DFT results

Calculations on monoclinic Li5Fe3O8 (No. 10) with PBE+U yield a formation energy per atom of -1.9 eV per atom.

Calculations on Cs2Pd (Pnma) with GGA-PBE yield a cell volume per atom of 46 Å³ per atom.

With r²SCAN, we obtain for monoclinic LaTh2FeSb6 (No. 5) a cell volume per atom of 28 Å³ per atom.

Calculations on tetragonal CsMgP (No. 129) with GGA-PBE yield a magnetic moment of 0.0 Bohr magnetons per atom.

With r²SCAN, we obtain for monoclinic Ba2LaTaO6 (No. 12) a crystallographic density D_x of 7.08 g/cc and an atomisation energy per atom of 6.68 eV per atom.

Calculations on BaC6 (R-3m) with r²SCAN yield a modulus of rigidity of 94 GPa and a Young's modulus of elasticity of 233 GPa.

With r²SCAN, we obtain for cubic BaSrTaMoO6 (No. 216) a crystallographic density D_x of 7.37 g/cc, an energy relative to competing phases of 17 meV atom⁻¹ and an atomisation energy per atom of 6.42 eV per atom.

Calculations on Ba2CeTaO6 (Fm-3m) with r²SCAN yield a magnetic moment of 0.1 Bohr magnetons per atom.

With GGA-PBE, we obtain for trigonal MnAlSi (No. 151) (no spin) a cell volume per atom of 12 Å³ per atom.

With r²SCAN+rVV10, we obtain for rhombohedral PdRuF6 (No. 148) a calculated lowest direct bandgap of 0.58 eV.

With r²SCAN+U, we obtain for monoclinic Mn2Fe3VO8 (No. 12) a crystallographic density D_x of 4.94 g/cc and an energy relative to competing phases of 30 meV atom⁻¹.

Experiment gives CsSnCl3 (monoclinic, P21/c) a density of 3.46 g/cm³ (single crystal, X-ray density). Calculations on cubic cesium tin chloride (No. 221) with r²SCAN yield a crystallographic density D_x of 3.45 g/cc, an energy relative to competing phases of 27 meV atom⁻¹ and an atomisation energy per atom of 3.20 eV per atom.

With r²SCAN, we obtain for monoclinic Tl2RaBaO5 (No. 9) a crystallographic density D_x of 8.37 g/cc, an energy relative to competing phases of 0 meV atom⁻¹ and an atomisation energy per atom of 4.16 eV per atom.

With GGA-PBE, we obtain for trigonal NaYF4 (sodium yttrium fluoride) (No. 143) a calculated lowest direct bandgap of 7.49 eV.

Calculations on monoclinic Am2Mo3Si4 (No. 14) with r²SCAN yield a cell volume per atom of 17 Å³ per atom.

Calculations on monoclinic NaPSeS2 (No. 4) with HSE06 yield a calculated lowest direct bandgap of 3.54 eV.

With r²SCAN, we obtain for Mg2P2O7·2H2O (Imm2) a magnetic moment of 0.0 Bohr magnetons per atom.

Calculations on rhombohedral RbGeF3 (No. 161) with GGA-PBEsol yield a cell volume per atom of 20 Å³ per atom.

With r²SCAN+rVV10, we obtain for tetragonal Eu8Bi4H2O (No. 139) a formation energy per atom of -1.3 eV per atom.

Calculations on triclinic CrSbS8 (No. 1) with GGA-PBE yield a cell volume per atom of 33 Å³ per atom.

Calculations on tetragonal Sr3CuFe2O8 (No. 123) with r²SCAN yield a cell volume per atom of 12 Å³ per atom.

Experiment gives Cs2Te (Pnma) a formation enthalpy of -361.42 kJ/mol (solution calorimetry). Calculations on Cs2Te (P63/mmc) with r²SCAN yield a formation energy per atom of -1.2 eV per atom.

With r²SCAN, we obtain for NaCuTiS3 (Cmcm) a crystallographic density D_x of 3.53 g/cc, an atomisation energy per atom of 4.31 eV per atom and a DOS at the Fermi level of 0.059 per eV per atom.

With r²SCAN+rVV10, we obtain for LuSeBr (Pmmn) a crystallographic density D_x of 6.37 g/cc, an energy relative to competing phases of -2 meV atom⁻¹ and an atomisation energy per atom of 5.01 eV per atom.

With r²SCAN+U, we obtain for Li2Co3F12 (P1) a formation energy per atom of -2.3 eV per atom.

Calculations on monoclinic Cs3Fe2Cl9 (No. 12) with r²SCAN+U+rVV10 yield a crystallographic density D_x of 3.56 g/cc.

With HSE06, we obtain for rhombohedral Ba2AsBr (No. 166) a calculated E_gap of 1.8 eV.

Calculations on monoclinic KLiTiS3 (No. 15) with HSE06 yield a calculated lowest direct bandgap of 2.04 eV.

With r²SCAN+U, we obtain for Mg4NiO5 (R-3m) a cell volume per atom of 9 Å³ per atom.

Calculations on orthorhombic Sr2CrO3 (No. 71) (start: r²SCAN) with DFT (r²SCAN) yield an energy gap E_g of the r²SCAN calculation used as input to G₀W₀ of 1.13 eV.

With r²SCAN+U, we obtain for monoclinic CoCrHTeO6 (No. 7) a maximal altermagnetic spin-splitting energy of 0.27 eV, an average altermagnetic spin splitting of 0.044 eV and an altermagnetic (AM) stabilisation energy ΔE = min(E_non-AM) − min(E_AM) of 3.0 meV per magnetic atom.

Calculations on orthorhombic Rb2CuP (No. 63) with r²SCAN yield a formation energy per atom of -0.4 eV per atom.